Q: What does r²SCAN give for Pb at the coincidence interface of Cu(111) with β-Si3N4(0001) (one solute atom per 0.50 nm², matched at 9:1 surface cells, rotated by 0°, Si3N4 strained by -0.3% and -0.3%) (remark: not checked against measurements; an idealized interface, with no sites tried inside the Si3N4)?
A: The solute segregation energy to the lowest-energy site from a substitutional site in bulk Cu (negative if bound) is -0.82 eV.

Q: What does harmonic transition-state theory on RPBE//rev-vdW-DF2 give for the reaction HF* → F* + H* on Si-terminated PtSi(011) (axes b < a < c) precovered with 5.7 F per nm² (1.58 nm² cell) (remark: the surface itself rearranges; counts from the reactant's rearranged layer; the top may be too high, as its layer is in a higher form than the reactant's)?
A: The log10 of the reactive sticking probability at 300 °C, assuming no blocking by the layer is -13.5.

Q: What does r2SCAN+rVV10 give for a bilayer of PtSSe (S-Pt-Se from the bottom) midway between AbC AbC and AbC BcA stacking (anion positions in capital letters, lowest atomic plane first) (remark: not checked against measurements)?
A: The E − E(AbC AbC) is 32.76 meV per unit cell, the interlayer spacing d (between the facing atomic planes) is 3.126 Å and the dipole potential step (upper vacuum relative to lower vacuum) is 1278.0 mV.

Q: What does rev-vdW-DF2 give for dissociation of adsorbed Si2Cl6 into SiCl2SiCl3* and Cl* on Si-terminated NiSi2(111) bearing 5.2 CH2CHCH2 per nm² (slab cell with a surface area of 1.15 nm²) (remark: this method missed its lab check on clean surfaces' barriers; the surface itself rearranges; the layer has a lower arrangement that the search missed; the search may have missed a lower arrangement of the layer; the barrier may be too low, as DFT didn't follow the whole path)?
A: The activation energy (Ea) relative to the adsorbed reactant state is 2.09 eV.

Q: What does DFT-LDA give for rock-salt GaN co-doped with 25 at.% Mg and 8.33 at.% W (cation basis) (fully relaxed Ga32Mg12W4N48 supercell, one special quasi-random structure) (remark: the same calculation in r2SCAN+rVV10 missed its lab check)?
A: The relative energy with respect to the wurtzite phase is 359.8 meV per formula unit.

Task: estimate the ωB97M-V/C-PCM//B3LYP-D4 result for the aqueous cleavage of the Si-O bond of Si(OH)F2-OSi(OH)3 (a cluster model of SiO2) by H2F3⁻ (3 further explicit waters, etchant at 1 mol/L, associative path) (remark: this method missed its lab check; the change with temperature is unreliable).
Answer: log10 of the pseudo-first-order Eyring rate constant per bond in s⁻¹ at 80 °C and 1 mol/L etchant 7.3

Q: What does r2SCAN on HSE06 geometries give for a rhenium-on-gallium substitution (Re_Ga) in β-gallium oxide (charge +1, spin 3/2, on the Ga site with 6 O at a mean 2.00 Å, about Cs symmetry, nucleus: Ga with 4 O at 1.82 to 1.85 Å, 3.39 Å from the atom with the most spin, mean of 2 alike)?
A: The nuclear quadrupole coupling constant (NQCC) of gallium-69 is -20.4 MHz and the net unpaired spin inside the atomic Voronoi polyhedron is 0.006 electrons.

Task: estimate the HSE result for S on Si's site next to a vacancy of Si in diamond cubic Si (space group Fd-3m) (in its lowest form at each charge).
Answer: relaxation volume (charge state -1, electron reservoir at the VBM) -19.1 Å^3, charge-state -1 relaxation volume, Fermi level pinned to the conduction band edge -16.3 Å^3, lower bound over defect orientations of the formation energy change per unit tensile biaxial strain in the (001) plane, charge -1, Fermi level at VBM 119 meV/%, largest (most positive) strain derivative of the formation energy among defect orientations, (001) biaxial tension, charge state -1, Fermi level at the valence band maximum 204 meV/%, rate of change of the formation energy with uniaxial-stress tensile strain along [110], q = -1, Fermi energy at the valence band edge, lowest value over orientations 19 meV/% and max. dE_f/dε over orientations (uniaxial stress ∥ [110], tensile ε > 0, q = -1, EF = E_VBM) 172 meV/%